Simulation summary

We ran scalar-relativistic r²SCAN on a single gas-phase pair of neutral Si and Re atoms (lowest state found, head-on (180° c.m. scattering), c.m. energies) (remark: not checked against measurements; lacks spin-orbit coupling, which matters here) and found that its distance of closest approach (at 1 eV) is 1.700 Å, its distance of closest approach (at 3 eV) is 1.640 Å, its distance of closest approach (at 10 eV) is 1.501 Å, its distance of closest approach (at 30 eV) is 1.296 Å and its distance of closest approach (at 100 eV) is 1.033 Å.
We ran r²SCAN + dilute-defect thermodynamics with r²SCAN vibrations on the Si_i defect in diplatinum silicide in I4/mmm, No. 139 (non-split, open-site interstitial, lowest E_f of those found) (remark: not checked against measurements) and found that its log10 of the equilibrium concentration per lattice site at 400 °C (stoichiometric crystal) is -21.3, its log10 of the equilibrium concentration per lattice site at 400 °C (0.2 at.% excess Pt) is -28.1 and its log10 of the equilibrium concentration per lattice site at 400 °C (0.2 at.% excess Si) is -9.3.
When a vacancy of Al in α-Al2O3 in R-3c (charge 0, spin 3/2, about C3 symmetry, nucleus: Al with 6 O at 1.85 to 1.97 Å, 4.0 Å from the atom with the most spin, mean of 3 alike) is calculated with HSE (remark: the ground state is unsure), the quadrupole coupling eQVzz/h of ²⁷Al is 2.72 MHz, the field-gradient asymmetry η is 0.71, the net spin on the atom (in its Voronoi cell) is 0.006 electrons, the net s spin on the atom (in its PAW sphere) is 0.001 electrons, the net p spin on the atom (in its PAW sphere) is 0.003 electrons and the net d spin on the atom (in its PAW sphere) is 0.002 electrons.
We ran HSE06 (partly with r²SCAN force constants) + T-matrix and Boltzmann transport on the Sc_C defect in 4H-silicon carbide in P6_3mc, No. 186 (4H structure, Sc relaxed to an interstitial-like position next to the vacant hexagonal carbon site, defect charge +1, 1×10²⁰ defects per cm³, excluding scattering by free carriers) (remark: the same calculation in r2SCAN missed its lab check on dopants that give free carriers; the defect's scattering is probably a little low; from a small supercell, whose images affect the defect strongly) and found that its lattice thermal conductivity at 300 K (perpendicular to c) is 192 W/(m K) and its lattice thermal conductivity at 300 K (along c) is 173 W/(m K).
We ran r²SCAN+rVV10//rev-vdW-DF2 on the reaction Ir(cyclo[C(CHCH3)CHCHCHCH])(chd)* → Ir(chd)* + cyclo[C(CHCH3)CHCHCHCH]* on Ir(111) (chd: 1,3-cyclohexadiene) (remark: this method puts whole depositions too far uphill) and found that its reaction energy (each species adsorbed separately) is -0.48 eV.
We ran r²SCAN on HSE06 geometries on the F_C defect in carbon in Fd-3m, No. 227 (charge +2, spin 1/2, about C3v symmetry, nucleus: F with 1 C at 1.46 Å, part of the defect, 1.95 Å from the atom with the most spin) and found that its net spin on the atom (in its Voronoi cell) is 0.071 electrons.
When an O atom (bonded to 4 In; 3.46 Å from the defect) at interstitial H (charge +1; as a hydroxyl; nearest metals In at 2.5 Å, In at 2.5 Å, In at 2.7 Å, In at 2.8 Å and In at 2.9 Å) in In2O3 (amorphous) is calculated with HSE06 on r²SCAN geometries (remark: such values missed their lab check; a learned potential made the glass), the quadrupole coupling C_Q of ¹⁷O is -3.48 MHz.
When an O atom (bonded to 2 In, 1 Ga and 1 Zn; 3.26 Å from the defect) (the higher in coupling of 2 such) at an O vacancy holding two H (charge +2; as one H on metal and a hydroxyl; the missing O was bonded to 1 Ga and 3 Zn; nearest metals Zn at 1.8 Å, Zn at 1.9 Å, Zn at 2.7 Å, Ga at 3.1 Å and In at 3.4 Å) in InGaZnO4 (amorphous) is calculated with HSE06 on r²SCAN geometries (remark: such values missed their lab check; a learned potential made the glass), the quadrupole coupling C_Q of ¹⁷O is 2.90 MHz.
When the Ca_Al defect in CaAl2 in Fd-3m, No. 227 is calculated with RPBE + dilute-defect thermodynamics with r²SCAN vibrations (remark: not checked against measurements), the log10 of the equilibrium concentration per lattice site at 400 °C (stoichiometric crystal) is -10.0, the log10 of the equilibrium concentration per lattice site at 400 °C (0.2 at.% excess Al) is -15.6 and the log10 of the equilibrium concentration per lattice site at 400 °C (0.2 at.% excess Ca) is -2.7.
When the gas-phase reaction Cu(hfac)2(NMe3) → Cu(hfac)2 + NMe3 (hfac: hexafluoroacetylacetonato) is calculated with a collision-limit estimate on ωB97M-V//PBE0-D3(BJ) (remark: not checked against measurements), the log10 of an upper bound on the high-pressure rate constant in s⁻¹ (200 °C) is 9.2, the log10 of an upper bound on the high-pressure rate constant in s⁻¹ (300 °C) is 10.8 and the log10 of an upper bound on the high-pressure rate constant in s⁻¹ (400 °C) is 11.9.
When the reaction AlMe2(OiPr) → AlMe(OiPr)* + Me* (AlMe2(OiPr) = isopropoxodimethylaluminium) on pristine TiN(100) (A = 1.16 nm², P = 10 Pa) is calculated with transition-state theory on r²SCAN+rVV10 (remark: this method missed its lab check on sticking probabilities; the product can fall back, so it assumes a further step that takes 1 s; with estimated vibrations), the log10 of the net rate per site in s⁻¹, ignoring competing reactions (150 °C) is -16.5, the log10 of the net rate per site in s⁻¹, ignoring competing reactions (250 °C) is -13.5, the log10 of the net rate per site in s⁻¹, ignoring competing reactions (350 °C) is -11.5 and the log10 of the net rate per site in s⁻¹, ignoring competing reactions (450 °C) is -10.0.
We ran GGA-PBEsol on the θ-CuAl2 asymmetric 31° (-5 -3 4)/(-3 2 1) GB with interstitial O (site ranked 12 of 88 by stability with a machine-learned interatomic potential (1 = most stable), 0.91 solute atoms/nm²) (remark: not checked against measurements) and found that its segregation energy from its most stable site in bulk CuAl2 (negative if bound) is 0.19 eV.